Calculated properties

With r2SCAN, we obtain for MgZnO2 (Pmc2₁) containing 6.6×10²⁰ cm⁻³ Ce dopants on Mg sites (Ce occupancy of 3.12% of the Mg sites) (ordered alloy, neutral dopants in a periodic supercell, undoped r2SCAN lattice parameters, without SOC) (remark: not checked against measurements) a mean energy of the minority-spin Ce f level in the conduction band (above the valence band edge) of 5.19 eV, a bottom of the minority-spin Ce f level in the conduction band (above the valence band edge) of 4.53 eV, a top of the minority-spin Ce f level in the conduction band (above the valence band edge) of 6.16 eV, a filling of the minority-spin Ce f level in the conduction band of 0.0 % and a share on Ce of the minority-spin Ce f level in the conduction band of 78 %.

Calculations on Zn2SnO4 (P4122) with Ce on 3.12% of the Zn sites (7.7×10²⁰ cm⁻³) (periodic array of neutral dopants, site beside 4 O, at the undoped r2SCAN lattice, no spin-orbit coupling) with LAK on r²SCAN geometries (remark: not checked against measurements; the relaxation didn't fully converge) yield a mean energy of the minority-spin Ce f level in the conduction band (above the valence band edge) of 5.26 eV, a bottom of the minority-spin Ce f level in the conduction band (above the valence band edge) of 4.91 eV, a top of the minority-spin Ce f level in the conduction band (above the valence band edge) of 5.44 eV, a filling of the minority-spin Ce f level in the conduction band of 0.0 % and a share on Ce of the minority-spin Ce f level in the conduction band of 86 %.